First-principles data

tetragonal Ta$_4$CoAs (#97) by r²SCAN => Co–As nearest-neighbor distance 2.50 angstrom, Ta–Co nearest-neighbor distance 2.64 angstrom
trigonal HgCdS$_2$ (#156) by r2SCAN+rVV10 => Cd–S nearest-neighbor distance 2.53 angstrom, Hg–S nearest-neighbor distance 2.55 angstrom
rhombohedral HfTa$_3$Fe$_8$ (#160) by r²SCAN => NN Fe–Fe separation 2.43 angstrom, Ta–Fe nearest-neighbor distance 2.81 angstrom, Hf–Fe nearest-neighbor distance 2.86 angstrom
KScTeSe (R3m) by r2SCAN+rVV10 => Sc–Se nearest-neighbor distance 2.76 angstrom, Sc–Te nearest-neighbor distance 2.92 angstrom, K–Se nearest-neighbor distance 3.26 angstrom
orthorhombic PrMn$_6$Sn$_6$ (#71) by r²SCAN => Mn–Sn nearest-neighbor distance 2.78 angstrom, NN Sn–Sn separation 2.88 angstrom, Pr–Sn nearest-neighbor distance 3.10 angstrom
orthorhombic Hf$_2$TiB$_2$ (#71) by r²SCAN => NN B–B separation 1.84 angstrom, Ti–B nearest-neighbor distance 2.33 angstrom, Hf–B nearest-neighbor distance 2.50 angstrom
trigonal CaY (#156) by r²SCAN => NN Y–Y separation 3.54 angstrom, NN Ca–Ca separation 3.74 angstrom
cubic MgPdCuGa (#216) by r²SCAN => Mg–Cu nearest-neighbor distance 2.66 angstrom, Mg–Pd nearest-neighbor distance 2.66 angstrom, Pd–Ga nearest-neighbor distance 2.66 angstrom
C34H26O4 (P-1) by r2SCAN+rVV10 => C–H nearest-neighbor distance 1.08 angstrom, NN C–C separation 1.22 angstrom, C–O nearest-neighbor distance 1.22 angstrom
orthorhombic TlCrCl$_3$ (#62) by r2SCAN+U+rVV10 => Cr–Cl nearest-neighbor distance 2.36 angstrom, Tl–Cl nearest-neighbor distance 3.22 angstrom
hexagonal Ba$_3$MgH$_8$ (#186) by r²SCAN => Mg–H nearest-neighbor distance 2.03 angstrom, Ba–H nearest-neighbor distance 2.54 angstrom
monoclinic VNiPt$_3$ (#15) by r²SCAN => V–Pt nearest-neighbor distance 2.63 angstrom, Ni–Pt nearest-neighbor distance 2.65 angstrom
KNaPaTe3 (P21/m) by r2SCAN+rVV10 => Pa–Te nearest-neighbor distance 2.95 angstrom, Na–Te nearest-neighbor distance 3.16 angstrom, K–Te nearest-neighbor distance 3.39 angstrom
Tl2TbBiS4 (P2/m) by r2SCAN+rVV10 => Tb–S nearest-neighbor distance 2.76 angstrom, Bi–S nearest-neighbor distance 2.82 angstrom, Tl–S nearest-neighbor distance 3.17 angstrom
monoclinic La$_4$As$_2$PS (#10) by r2SCAN+rVV10 => La–P nearest-neighbor distance 3.01 angstrom, La–As nearest-neighbor distance 3.03 angstrom, La–S nearest-neighbor distance 3.03 angstrom
orthorhombic NiGa$_2$Al$_6$ (#71) by r²SCAN => Ni–Al nearest-neighbor distance 2.39 angstrom, Ga–Al nearest-neighbor distance 2.61 angstrom